Formula, Symmetry, Method, Result
Y4PtTe2Se, P2/m, r2SCAN+rVV10, mean Bader atomic volume of yttrium 16.2 Å^3; mean Bader atomic volume of platinum 36.7 Å^3; mean Bader atomic volume of tellurium 40.4 Å^3; mean Bader atomic volume of selenium 32.5 Å^3
tetragonal Sc6C2Sb3, I4/mmm, DFT (r2SCAN), mean Bader atomic volume of scandium 11.6 Å^3; mean Bader atomic volume of carbon 18.6 Å^3; mean Bader atomic volume of antimony 41.2 Å^3
Pd2PtBi4, R-3m, DFT (r2SCAN), mean Bader atomic volume of palladium 20.3 Å^3; mean Bader atomic volume of platinum 23.2 Å^3; mean Bader atomic volume of bismuth 26.6 Å^3
orthorhombic Ba3Sr, Cmcm, DFT (r2SCAN), mean Bader atomic volume of barium 59.5 Å^3; mean Bader atomic volume of strontium 71.8 Å^3
Rb4CoH6, Im-3m, DFT (r2SCAN), mean Bader atomic volume of rubidium 41.4 Å^3; mean Bader atomic volume of cobalt 11.7 Å^3; mean Bader atomic volume of hydrogen 14.6 Å^3
ZrW2O8, C2/m, r2SCAN+rVV10, mean Bader atomic volume of zirconium 10.1 Å^3; mean Bader atomic volume of tungsten 10.6 Å^3; mean Bader atomic volume of oxygen 15.7 Å^3
HfTaNb2C4, P2/m, DFT (r2SCAN), mean Bader atomic volume of hafnium 10.6 Å^3; mean Bader atomic volume of tantalum 10.9 Å^3; mean Bader atomic volume of niobium 11.0 Å^3; mean Bader atomic volume of carbon 12.1 Å^3
orthorhombic Mn3N4, Pnma, DFT (r2SCAN), mean Bader atomic volume of manganese 7.6 Å^3; mean Bader atomic volume of nitrogen 11.0 Å^3
tetragonal ScCoIr2B, P4/mmm, DFT (r2SCAN), mean Bader atomic volume of scandium 9.7 Å^3; mean Bader atomic volume of cobalt 11.9 Å^3; mean Bader atomic volume of iridium 19.4 Å^3; mean Bader atomic volume of boron 6.1 Å^3
orthorhombic BaP4Te2, Pnma, r2SCAN+rVV10, mean Bader atomic volume of barium 27.9 Å^3; mean Bader atomic volume of phosphorus 20.9 Å^3; mean Bader atomic volume of tellurium 39.6 Å^3
orthorhombic Fe3PtAl4, Pmmm, DFT (r2SCAN), mean Bader atomic volume of iron 16.9 Å^3; mean Bader atomic volume of platinum 26.1 Å^3; mean Bader atomic volume of aluminum 6.9 Å^3
MgPd3Pt6, P21/m, DFT (r2SCAN), mean Bader atomic volume of magnesium 4.9 Å^3; mean Bader atomic volume of palladium 14.0 Å^3; mean Bader atomic volume of platinum 17.4 Å^3
tetragonal Y5ZnTe4, I4/m, r2SCAN+rVV10, mean Bader atomic volume of yttrium 17.4 Å^3; mean Bader atomic volume of zinc 35.6 Å^3; mean Bader atomic volume of tellurium 40.3 Å^3
tetragonal HfCuZn4, P4/mmm, DFT (r2SCAN), mean Bader atomic volume of hafnium 16.4 Å^3; mean Bader atomic volume of copper 13.1 Å^3; mean Bader atomic volume of zinc 14.6 Å^3
BaCa2Mg, P4mm, DFT (r2SCAN), mean Bader atomic volume of barium 40.5 Å^3; mean Bader atomic volume of calcium 36.6 Å^3; mean Bader atomic volume of magnesium 56.1 Å^3
orthorhombic Mg2RhIn2, Ibam, DFT (r2SCAN), mean Bader atomic volume of magnesium 8.3 Å^3; mean Bader atomic volume of rhodium 26.4 Å^3; mean Bader atomic volume of indium 32.3 Å^3
triclinic C20H10ClFN2O, P-1, r2SCAN+rVV10, mean Bader atomic volume of carbon 9.7 Å^3; mean Bader atomic volume of hydrogen 6.6 Å^3; mean Bader atomic volume of oxygen 19.4 Å^3; mean Bader atomic volume of nitrogen 13.1 Å^3; mean Bader atomic volume of chlorine 29.1 Å^3; mean Bader atomic volume of fluorine 16.0 Å^3
Bi3PSe3, P21/m, r2SCAN+rVV10, mean Bader atomic volume of bismuth 25.2 Å^3; mean Bader atomic volume of phosphorus 26.4 Å^3; mean Bader atomic volume of selenium 33.7 Å^3
monoclinic CoAsTe, P21/c, DFT (r2SCAN), mean Bader atomic volume of cobalt 11.8 Å^3; mean Bader atomic volume of arsenic 19.2 Å^3; mean Bader atomic volume of tellurium 24.4 Å^3
tetragonal Mg3NpN4, I4/mmm, DFT (r2SCAN), mean Bader atomic volume of magnesium 4.9 Å^3; mean Bader atomic volume of neptunium 14.3 Å^3; mean Bader atomic volume of nitrogen 15.2 Å^3
hexagonal Au5Sb, P-62m, DFT (r2SCAN), mean Bader atomic volume of gold 18.7 Å^3; mean Bader atomic volume of antimony 18.9 Å^3
tetragonal Mg9InAl2, P4/mmm, DFT (r2SCAN), mean Bader atomic volume of magnesium 10.0 Å^3; mean Bader atomic volume of indium 53.2 Å^3; mean Bader atomic volume of aluminum 55.5 Å^3
tetragonal Ba4Sb2F, I4/mmm, r2SCAN+rVV10, mean Bader atomic volume of barium 31.0 Å^3; mean Bader atomic volume of antimony 58.3 Å^3; mean Bader atomic volume of fluorine 14.6 Å^3
triclinic C17H15N7O, P-1, r2SCAN+rVV10, mean Bader atomic volume of carbon 9.6 Å^3; mean Bader atomic volume of hydrogen 5.6 Å^3; mean Bader atomic volume of oxygen 17.6 Å^3; mean Bader atomic volume of nitrogen 15.1 Å^3
Rh6CuZn5, Immm, DFT (r2SCAN), mean Bader atomic volume of rhodium 16.0 Å^3; mean Bader atomic volume of copper 10.6 Å^3; mean Bader atomic volume of zinc 10.4 Å^3
monoclinic Sr2PtAgZn6, C2/m, DFT (r2SCAN), mean Bader atomic volume of strontium 20.9 Å^3; mean Bader atomic volume of platinum 29.8 Å^3; mean Bader atomic volume of silver 26.8 Å^3; mean Bader atomic volume of zinc 19.1 Å^3
orthorhombic TiMoGe4, Cmmm, DFT (r2SCAN), mean Bader atomic volume of titanium 10.2 Å^3; mean Bader atomic volume of molybdenum 15.8 Å^3; mean Bader atomic volume of germanium 16.6 Å^3
orthorhombic Ba3Ag3In, Cmcm, DFT (r2SCAN), mean Bader atomic volume of barium 32.1 Å^3; mean Bader atomic volume of silver 32.4 Å^3; mean Bader atomic volume of indium 37.6 Å^3
orthorhombic Ir4Cu2B3, Amm2, DFT (r2SCAN), mean Bader atomic volume of iridium 15.3 Å^3; mean Bader atomic volume of copper 10.9 Å^3; mean Bader atomic volume of boron 6.0 Å^3
monoclinic CsTlHgCl4, P21/m, r2SCAN+rVV10, mean Bader atomic volume of cesium 38.0 Å^3; mean Bader atomic volume of thallium 30.0 Å^3; mean Bader atomic volume of mercury 22.7 Å^3; mean Bader atomic volume of chlorine 31.6 Å^3
orthorhombic Zr3CuZn3, Imm2, DFT (r2SCAN), mean Bader atomic volume of zirconium 16.9 Å^3; mean Bader atomic volume of copper 17.1 Å^3; mean Bader atomic volume of zinc 18.8 Å^3
KGdCoO3, Cmcm, r2SCAN+U, mean Bader atomic volume of potassium 20.9 Å^3; mean Bader atomic volume of gadolinium 15.1 Å^3; mean Bader atomic volume of cobalt 11.1 Å^3; mean Bader atomic volume of oxygen 17.6 Å^3